DFT results

According to PBE, CdZnTe$_2$ (space group R3m) has a calculated widest gap near the Fermi level of 0.612 eV and a calculated gap between filled and empty levels of 0.612 eV.
According to LAK, the Li$_4$NH(001) surface (space group I4$_1$/a) (9.8 Å thick layer) has an electron affinity of 1.51 eV.
According to PBE0@PBE, In$_3$P$_2$As (space group I-4m2) has a calculated widest gap near the Fermi level of 1.790 eV and a calculated gap between filled and empty levels of 1.790 eV.
At the PBEsol level, the ZrSiC$_2$(10-10) surface (space group P6$_3$mc) (8.5 Å thick layer) shows an ionization energy of 3.17 eV.
At the LDA level, MoW$_2$Sn$_6$ (space group C222) shows a shear modulus (Hill average) of 80.83 GPa, a Young's modulus (Hill average) of 206.1 GPa, a highest zone-centre vibration of the computed cell of 215.7 cm⁻¹, an energy of mixing from MoSn2 and WSn2 in the P6222 structure of -2.663 meV/atom, a Poisson's ratio (Hill average) of 0.275 and a longitudinal speed of sound in a polycrystal of 4.739 km/s.
At the PBEsol level, the (11-20) surface of Li3N (space group P6/mmm) (12.6 Å film) shows a surface energy of 0.90 J/m2.
According to PBE, the L12 MnNi$_3$(111) surface (space group Pm-3m) (4.1 Å thick layer) has a density of states within about 0.2 eV of the Fermi level of 1.115 states/eV per atom, a spin polarisation near the Fermi level of -59.47 % and a largest spin moment on one atom of 3.661 μB.
According to PBE+D3(BJ), a zinc atom occupying an indium lattice site (ZnIn) (site 4 of 8) in ordered InTe0.125S0.125Se0.75 (space group Cm) (12.5% Zn substitution) has a calculated gap between filled and empty levels of 0.000 eV.